vitreous MgSiO3, reaction Mg-O + NH3 → Mg-NH2 + H-O of one molecule with one Mg-O bond, single typical site, bond length 2.19 Å, first shell of target Mg: 6 O, of leaving O: 1 Si and 3 Mg, angles to the bond at O: 90°, 90°, 99°; r²SCAN+rVV10 (remark: a learned potential made the glass; other bonds change too); zero-point contribution to the precursor-state energy (referenced to the gas-phase molecule and pristine glass): 0.13 eV; change in zero-point energy on reaction (from the free molecule and the empty glass): 0.10 eV
a-SiC:H with 42 at.% H (modeled as Si40C44H60), reaction Si-C + HCl → Si-Cl + H-C of one molecule with one Si-C bond, for one 1.9 Å bond chosen for a low-energy transition state, attacked Si bonded to 4 C, leaving C bonded to 4 Si at 84°, 104° and 136° to that bond; r²SCAN+rVV10 (remark: the glass is a bond-switching model); zero-point contribution to the precursor-state energy (referenced to the gas-phase molecule and pristine glass): 0.05 eV; change in zero-point energy on reaction (from the free molecule and the empty glass): 0.16 eV
vitreous Ga2O3, reaction Ga-O + NH3 → Ga-NH2 + H-O of one molecule with one Ga-O bond, bond selected as typical, Ga–O distance 1.84 Å, first shell of 4 O for the attacked Ga and 3 Ga for the leaving O, Ga–O–Ga angles involving the bond 114°, 114°; r²SCAN+rVV10 (remark: a learned potential made the glass; other bonds change too; includes a lasting rearrangement of the glass); zero-point contribution to the precursor-state energy (referenced to the gas-phase molecule and pristine glass): 0.17 eV
amorphous silicon oxycarbide with 9% C and no H (modelled as Si42C10O64), reaction Si-C + H2S → Si-SH + H-C of one molecule with one Si-C bond, at one 1.89 Å bond picked as typical, with the attacked Si bonded to 2 O and 2 C, and the leaving C to 4 Si at angles of 82°, 112° and 120° to the bond; r²SCAN+rVV10 (remark: the glass is a bond-switching model); zero-point contribution to the precursor-state energy (referenced to the gas-phase molecule and pristine glass): 0.04 eV; zero-point energy correction to the transition-state energy relative to the free gas and the empty glass: 0.00 eV; change in zero-point energy on reaction (from the free molecule and the empty glass): 0.17 eV